Calculated properties

Fe6CN2 [P-31m, no. 162] (at 5 GPa) was studied in PBEsol+DMFT, where its theoretical band gap equals 0.00 eV.